DFT results

Q: What does r2SCAN+rVV10 give for the reaction C4H9S* → C4H9* + S* at a full inhibitor layer of butanethiol (bound by BuSH → C4H9S* + ½ H2; 6.1 per nm²) on bare W(110) (1.48 nm² cell) (remark: this method missed its lab check on layers' densities and losses; the products may lie far above their lowest places)?
A: The E_rxn, adsorbed final state is -0.39 eV.

Task: estimate the transition-state theory on r2SCAN+rVV10 result for (2,4-dimethylpentadienyl)(ethylcyclopentadienyl)ruthenium adsorbed on a full inhibitor layer of ethanol (bound by EtOH → C2H5O* + ½ H2; 5.7 per nm²) on bare Ru(0001) (1.57 nm² cell, gas at 10 Pa) (remark: not checked against measurements; with estimated vibrations).
Answer: lg θ_eq for molecular adsorption at 250 °C, with no reactions considered -10.0

Task: estimate the transition-state theory on rev-vdW-DF2//r2SCAN+rVV10 result for HfCl4 adsorbed on a full inhibitor layer of pivalic acid (bound by tBuCOOH + OH* → C5H9O2* + H2O; 3.3 per nm²) on a-HfO2 with a surface OH coverage of 6.7 per nm² (1.19 nm² supercell, gas pressure 10 Pa) (remark: not checked against measurements; it binds more strongly between the inhibitors; one patch of a glass that a learned potential made; rates may be too high at low temperature; with estimated vibrations).
Answer: lg θ_eq for molecular adsorption at 250 °C, with no reactions considered -10.0

Task: estimate the transition-state theory on optB88-vdW//r2SCAN+rVV10 result for the reaction [C4H9S]* + HfCl4 → Cl* + [C4H9S]HfCl3 at a full inhibitor layer of butanethiol (bound by BuSH + NH2* → C4H9S* + NH3; 3.4 per nm²), less one molecule per cell, on Si(100)-(2×1), with one NH2 and one H on each dimer, and every NH2 on the same side of the row (1.18 nm² cell, gas at 10 Pa) (remark: not checked against measurements; the separated products may be too high; with estimated vibrations).
Answer: Arrhenius-form activation energy for release of the gaseous product from the surface at 250 °C 1.56 eV and log10 of the desorption rate constant of the gaseous product in s⁻¹ at 250 °C 5.6

Q: What does HSE06-D3(BJ)//r2SCAN+rVV10 give for the reaction Ru(tmm)(CO)3 → Ru(tmm)(CO)2* + CO (Ru(tmm)(CO)3 = tricarbonyl(trimethylenemethane)ruthenium) on hydroxylated hexagonal La2O3(0001), with 10.0 OH per nm² (1.20 nm² cell) (remark: r2SCAN+rVV10 missed its lab check on barriers; a lower path may exist; includes a rearrangement of the surface; other bonds change too; the slab has a lower form; the surface has many forms, and lower ones may exist)?
A: The E_a from the adsorbed state is 1.58 eV.

Q: What does HSE06-D3(BJ)//r2SCAN+rVV10 give for the reaction MoO2Cl2 → MoO2Cl* + Cl* at a full inhibitor layer of aniline (bound by aniline + OH* → C6H6N* + H2O; 3.6 per nm²) on wurtzite CoO(0001) with 5.7 bridging OH per nm² (a model of cobalt's native oxide) (1.40 nm² cell) (remark: not checked against measurements)?
A: The final-state energy with products adsorbed, relative to reactants at infinite separation is -2.08 eV.

Q: What does r2SCAN+rVV10 give for the reaction [C12H28NSi]* + Ru(EtCp)2 → EtCp* + [C12H28NSi]Ru(EtCp)* (Ru(EtCp)2 = bis(ethylcyclopentadienyl)ruthenium) at a full inhibitor layer of (dimethylamino)dimethyl(octyl)silane (bound by SiMe2(nOct)(NMe2) → SiC12H28N* + ½ H2; 1.1 per nm²), less one molecule per cell, on clean TiN(100) (supercell area of 1.78 nm²) (remark: not checked against measurements; from a constrained structure, not a true saddle; its electronic state is in doubt)?
A: The ΔE‡ relative to the separated reactants is 4.15 eV and the E_a from the adsorbed state is 5.43 eV.

Q: What does transition-state theory on r2SCAN+rVV10 give for the reaction [C2H3O2]* + HfCp2Me2 → Me* + [C2H3O2]Hf(C5H5)2Me* (HfCp2Me2 = bis(cyclopentadienyl)dimethylhafnium) at a full inhibitor layer of acetic acid (bound by AcOH → C2H3O2* + ½ H2; 6.7 per nm²) on bare Cu(111) surface (1.48 nm² supercell, gas pressure 10 Pa) (remark: not checked against measurements; a product has no bond to the surface, and might desorb; with estimated vibrations)?
A: The log10(r_net / s⁻¹) per site at 150 °C, competing reactions neglected is -19.1, the log10(r_net / s⁻¹) per site at 250 °C, competing reactions neglected is -15.9 and the log10(r_net / s⁻¹) per site at 350 °C, competing reactions neglected is -13.6.

Task: estimate the transition-state theory on rev-vdW-DF2//r2SCAN+rVV10 result for the reaction Ru(acac)(CO)2* + H2 → RuH(CO)2* + Hacac on amorphous Si3N4 with 4.3 NH2 and 4.3 NH per nm², carrying the product of N-H* + Ru(acac)2(CO)2 → N-Ru(acac)(CO)2* + Hacac (2.33 nm² cell, gas at 10 Pa) (remark: not checked against measurements; its edge-sharing tetrahedra may be unusually reactive; one patch of a glass that a learned potential made; the precursor's own reaction is doubtful; the slab has a lower form).
Answer: Arrhenius activation energy of the surface reaction starting from the adsorbed state at 250 °C 0.86 eV, log10 of the surface reaction rate constant relative to the adsorbed state, k in s⁻¹, T = 250 °C 4.3, log k_b (base 10, backward reaction, s⁻¹) at 250 °C 8.4 and log10 of the reaction probability at 250 °C -9.1

Q: What does transition-state theory on rev-vdW-DF2//r2SCAN+rVV10 give for the reaction Ru(PhEt)* + H2 → Ru(H2)* + PhEt on amorphous WO3 with 4.1 OH per nm² (a model of tungsten's native oxide), carrying the product of Ru(PhEt)(Et-chd) → Ru(PhEt)* + Et-chd (1.46 nm² supercell, gas pressure 10 Pa) (remark: not checked against measurements; a lower path may exist; a spin crossing wasn't calculated; its electronic state is in doubt; one patch of a glass that a learned potential made; the adsorbed product is no minimum; the precursor's own reaction is doubtful; the products lie above the transition state; the saddle covers only an earlier part of the step)?
A: The log10(r_net / s⁻¹) per site at 150 °C, competing reactions neglected is -17.4, the log10(r_net / s⁻¹) per site at 250 °C, competing reactions neglected is -12.5, the log10(r_net / s⁻¹) per site at 350 °C, competing reactions neglected is -9.2 and the log10(r_net / s⁻¹) per site at 450 °C, competing reactions neglected is -6.8.

Task: estimate the optB88-vdW//r2SCAN+rVV10 result for the reaction Si-H* + Hf(MeCp)2Me(OMe) → Si-Hf(MeCp)2(OMe)* + CH4 (Hf(MeCp)2Me(OMe) = methoxo(methyl)bis(methylcyclopentadienyl)hafnium) on H/4H-SiC(0001) (one H on every first-layer Si) (supercell area of 0.98 nm²) (remark: r2SCAN+rVV10 missed its lab check on barriers; a lower path may exist; on the hexagonally stacked one of this polytype's two terraces).
Answer: E_a from the adsorbed state 2.25 eV and ΔE‡ relative to the separated reactants 1.39 eV

Task: estimate the r2SCAN+rVV10 result for MoCl5 adsorbed on a full inhibitor layer of FC6H4NH2 (bound by FC6H4NH2 + OH* → C6H5NF* + H2O; 3.6 per nm²) on a-Al2O3 with a surface OH coverage of 7.2 per nm² (supercell area of 1.11 nm²) (remark: not checked against measurements; one patch of a glass that a learned potential made; the adsorbed precursor is ionized, so this holds only at about one per cell; the slab has a lower form).
Answer: molecular adsorption energy, E(surface + molecule) − E(surface) − E(molecule) -1.19 eV

Task: estimate the transition-state theory on optB88-vdW//r2SCAN+rVV10 result for the reaction MoO2Cl2 → MoO2Cl* + Cl* at a full inhibitor layer of (dimethylamino)trimethylsilane (bound by SiMe3(NMe2) → SiC3H9* + C2H6N*; 1.1 per nm²), less one molecule per cell, on Mo(110), with half a layer of O in threefold hollows (2×1) (1.82 nm² cell, gas at 10 Pa) (remark: not checked against measurements; an unconfirmed saddle; with estimated vibrations).
Answer: Arrhenius activation energy of the surface reaction starting from the adsorbed state at 400 °C 0.49 eV, log10 of the surface reaction rate constant relative to the adsorbed state, k in s⁻¹, T = 400 °C 9.6, log k_b (base 10, backward reaction, s⁻¹) at 400 °C 11.7 and log10 of the one-way (forward) rate per site in s⁻¹ at 400 °C, with no reverse reaction 4.2

Q: What does rev-vdW-DF2//r2SCAN+rVV10 give for the reaction HfCl4 → HfCl3* + Cl* at a full inhibitor layer of pyridine (bound by pyridine → C5H4N* + ½ H2; 5.2 per nm²) on clean c-TaN(100), distorted (supercell area of 1.54 nm²) (remark: not checked against measurements; from a constrained structure, not a true saddle; its electronic state is in doubt; the ideal slab's distortion is peculiar to this cell; the reference layer relaxed to a lower form; the top may be a constrained point on the way into the layer)?
A: The E_a from the adsorbed state is 2.54 eV.

Q: What does transition-state theory on HSE06-D3(BJ)//r2SCAN+rVV10 give for the reaction Ge-H* + MoOCl4 → Ge-Cl* + MoHOCl3 on Si0.5Ge0.5(100)-(2×1), with one H on each dimer atom (1.22 nm² cell, gas at 10 Pa) (remark: r2SCAN+rVV10 missed its lab check on sticking probabilities; an electron probably moves on adsorption; its electronic state is in doubt; one random arrangement of the alloy; with estimated vibrations)?
A: The log10 of the surface reaction rate constant relative to the adsorbed state, k in s⁻¹, T = 250 °C is 4.8.

Task: estimate the optB88-vdW//r2SCAN+rVV10 result for the reaction WCl4* + H2 → WHCl3* + HCl on methylated a-SiO2 (SiOCH model, 2.8 Si-CH3/nm², 1.4 OH/nm²) after the reaction O-H* + WCl5 → O-WCl4* + HCl (supercell area of 1.45 nm²) (remark: not checked against measurements; one patch of a glass that a learned potential made; the reference surface relaxed to a lower form; the slab may have a lower form).
Answer: E_a from the adsorbed state 1.05 eV, ΔE‡ relative to the separated reactants 1.02 eV, final-state energy with products adsorbed, relative to reactants at infinite separation 0.70 eV, ΔE_rxn (separated reactants → separated products) 1.09 eV and ΔE_des (gaseous product) 0.40 eV